Computed values

polar orthorhombic (Pca21) ZrO2 with Mg on 3.12% of the cation sites and compensating vacancies on 1.56% of the O sites, (001) film at +1% biaxial strain, one quasi-random Zr31MgO63 cell, uniform polarization reversal with oxygen crossing the cation planes, through Pbcm by HSE06 on r²SCAN+rVV10 geometries (remark: not checked against measurements) -> switching barrier 164.1 meV per formula unit
one Rh-for-Si substitution 4.4 Å deep in C54-type TiSi₂(111) with Si termination, lattice parameters a < b < c by BEEF-vdW on rescaled rev-vdW-DF2 geometries (remark: the same calculation in rev-vdW-DF2 missed its lab check on pure metals; the clean surface is partly reconstructed) -> substitution energy (Rh taken from solid Rh, Si returned to solid Si) 0.53 eV
amorphous SiO₂ with free OH (rearranged, 5.5 HF adsorbed per nm²), surface area of 1.45 nm² per cell by r²SCAN+rVV10 (remark: a rebuilt layer, which a real surface needn't reach; one patch of a glass that a learned potential made) -> shift of the vacuum level from the unmodified surface (against the potential deep in the slab) 0.18 eV
θ-CuAl₂, Zn on the Cu site (ZnCu) by DFT (PBEsol) (remark: not checked against measurements) -> change in formation energy at a hydrostatic volume change of -1.5% 43 meV, change in formation energy at a hydrostatic volume change of +1.5% -42 meV, change in formation energy at -2% biaxial strain in the (001) plane 87 meV, change in formation energy at +2% biaxial strain in the (001) plane -63 meV, change in formation energy at -1% strain under uniaxial stress along [100] 12 meV, change in formation energy at +1% strain under uniaxial stress along [100] -9 meV
model native oxide of Mo: a-MoO₃, 4.1 OH nm⁻², reaction C3H9OSi* + H2 → C3H10OSi + H* at a full inhibitor layer of (dimethylamino)trimethylsilane (bound by SiMe3(NMe2) + H* → SiC3H9* + C2H7N; 2.7 per nm²), A = 1.46 nm² per cell by HSE06-D3(BJ)//r²SCAN+rVV10 (remark: r2SCAN+rVV10 missed its lab check on layers' densities and losses; one patch of a glass that a learned potential made) -> reaction energy (from the separated reactants to the adsorbed products) 0.25 eV, reaction energy (from the separated reactants to the separated products) 0.96 eV, desorption energy of the gaseous product 0.71 eV
zincblende SiGe, Liᵢ diffusion, an ordered alloy, path: the lowest for long-range travel, charge +1 by DFT (PBEsol) (remark: not checked against measurements) -> migration barrier 0.55 eV
single gas-phase pair of neutral Al and La atoms, lowest-energy electronic solution found, vs. two non-interacting atoms by scalar-relativistic Hartree-Fock (remark: not checked against measurements) -> interaction energy (2 Å apart) 4.141 eV, interaction energy (2.2 Å apart) 1.651 eV, interaction energy (2.4 Å apart) 0.195 eV
H₂(ad) on an Ir(111) slab preloaded with 3.1 acac ligands per nm², 1.61 nm² cell, acac: acetylacetonate by r²SCAN+rVV10//rev-vdW-DF2 (remark: the same calculation in rev-vdW-DF2 missed its lab check on clean surfaces; an adsorbed state may be short-lived; only a state on top of the layer, and a chemisorbed one may have been missed; it may split as it lands; the layer has a lower arrangement that the search missed; the search may have missed a lower arrangement of the layer) -> adsorption energy (negative if bound) -0.06 eV
amorphous InGaZnO4 of low density (4.75 g/cm³), O atom (bonded to 1 In and 2 Ga at 1.81 to 2.26 Å), defect-free, quenched sample 1 by HSE06 on r²SCAN geometries (remark: such values missed their lab check; a learned potential made the glass) -> quadrupole coupling C_Q of ¹⁷O 5.50 MHz
vacuum-separated ZrO₂ (010) slab containing 6 cation planes and constructed from the non-centrosymmetric orthorhombic structure (space group Pca2_1), polarization along c, H₂O adsorbed on both sides, 3 per side per 27 Å² surface cell by r²SCAN+rVV10 (remark: not checked against measurements) -> spacing between cation layers 1 and 2 (counted from the surface, mean of both faces) 2.316 Å, spacing between cation layers 2 and 3 (counted from the surface, mean of both faces) 2.705 Å, spacing between cation layers 3 and 4 (counted from the surface, mean of both faces) 2.348 Å
NiAl (space group No. 221), N bound to the Ni vacancy by r²SCAN+rVV10 on rescaled r²SCAN geometries (remark: not checked against measurements) -> log10 of the vacancies per host atom needed to trap half of the N (100 °C) -14.9, log10 of the vacancies per host atom needed to trap half of the N (400 °C) -8.4, log10 of the vacancies per host atom needed to trap half of the N (800 °C) -5.4
lone Pt atom on a substrate-free pristine 1H-MoS₂ single layer, at the saddle point for penetration through the sheet by r²SCAN+rVV10 -> deformation energy of the sheet 7.44 eV
H atom transfer from adsorbed PH₂ to the Si-terminated CoSi₂(111) surface, leaving PH* by optB88-vdW//rev-vdW-DF2 (remark: not checked against measurements) -> reaction energy (each species adsorbed separately) -0.18 eV
amorphous In-Ga-Zn oxide (In:Ga:Zn = 3:1:2), Ga atom (bonded to 6 O at 1.94 to 2.15 Å), defect-free, quenched sample 2 by r2SCAN meta-GGA (remark: such values missed their lab check; a learned potential made the glass) -> quadrupole coupling C_Q of ⁷¹Ga 18.5 MHz, field-gradient asymmetry η 0.29
Nb–N bond scission in NbO(OH)₂-NHNbO(OH)₂ (oxidized Nb nitride surface cluster) by aqueous HF in the presence of H₃O⁺, 3 extra explicit H2O, [preassociated etchant] = 1 M, via initial coordination of the entering group to the metal by PBE0-D3(BJ)/SMD//B3LYP-D4 (remark: this method missed its lab check; the metal has fewer neighbors than in many solids, so may react far more easily than its film; the metal may hold too few waters; ωB97M-V's barriers on metals are below measured ones; forms with a further bridge, which can be much lower, were left out) -> Gibbs energy barrier at 25 °C (largest rise from the reactants or any minimum reached first) 40.4 kJ/mol, log10 of the Eyring rate per bond in s⁻¹ (25 °C, 1 mol/L of preassociated etchant) 5.7
*CH₃C(O)CH₂O → *CH₃C(CH₂)O + *O over Cu(111) by optB88-vdW//rev-vdW-DF2 (remark: not checked against measurements) -> reaction energy (each species adsorbed separately) 0.25 eV
monoclinic As₂Se₃, Zn interstitial defect (Znᵢ) by r²SCAN+rVV10 -> distance from the Zn atom to its nearest neighbour, Se (charge +2) 2.57 Å, distance from the Zn atom to its nearest neighbour, As (charge 0) 2.41 Å
a-Si₃N₄ with 4.3 NH₂/nm² and 4.3 NH/nm², PCl3 adsorbed, in-plane cell area 1.16 nm², pressure of the gas 10 Pa by transition-state theory on optB88-vdW//r²SCAN+rVV10 (remark: not checked against measurements; one patch of a glass that a learned potential made; the adsorbed molecule has a nearly broken bond; the slab has a lower form) -> log10 of the equilibrium fractional coverage by the intact molecule, ignoring reactions (250 °C) -4.0
the reaction Mo(NH)Cl3* → Mo(HCl)NCl2* on Mo/N-terminated β-Mo2N(001) by harmonic transition-state theory on RPBE//rev-vdW-DF2 (remark: a bond is so stretched that an adsorbate may be little more than its pieces; no saddle was found on the path) -> log10 of the backward rate constant in s⁻¹ (300 °C) 13.1
gas-phase dissociative electron attachment e⁻ + GeMe3(OH) → GeMe2(OH) + CH3⁻ by B2GP-PLYP-D3(BJ)//ωB97X-D3(BJ) (remark: not checked against measurements) -> thermochemical threshold energy at 0 K 3.41 eV
the gas-phase ion-pair formation e⁻ + FeF2(CO) → FeF(CO)⁺ + F⁻ + e⁻ by PBE0-D3(BJ)//ωB97X-D3(BJ) (remark: not checked against measurements) -> thermochemical threshold energy at 0 K 9.50 eV
single gas-phase pair of neutral C and Mg atoms, energies in the center-of-mass system, classical scattering by the repulsive branch of the lowest state identified by scalar-relativistic r²SCAN (remark: not checked against measurements) -> momentum-transfer cross section (at 100 eV) 1.69 Å², momentum-transfer cross section (at 300 eV) 0.829 Å², momentum-transfer cross section (at 1000 eV) 0.338 Å², momentum-transfer cross section (at 3000 eV) 0.116 Å²
overlayer of NO on Si-terminated NbSi₂(10-12), in-plane cell area 1.53 nm² by r²SCAN+rVV10//rev-vdW-DF2 (remark: not checked against measurements; the surface itself rearranges; may be too high, as it was run without spin) -> mean adsorption energy per adsorbate (negative if bound) (3.9 per nm²) -2.56 eV, mean adsorption energy per adsorbate (negative if bound) (5.2 per nm²) -2.54 eV
surface reaction H₂* + Cl* → HCl* + H* on the Al/Ir-terminated IrAl(110) surface by harmonic transition-state theory on rev-vdW-DF2 (remark: this method missed its lab check on barriers; only an estimate, as no saddle converged) -> log10 of the forward rate constant in s⁻¹ (200 °C, per site at unit coverages) -4.0, log10 of the forward rate constant in s⁻¹ (300 °C, per site at unit coverages) -1.6, log10 of the forward rate constant in s⁻¹ (400 °C, per site at unit coverages) 0.1, log10 of the backward rate constant in s⁻¹ (300 °C, per site at unit coverages) 1.5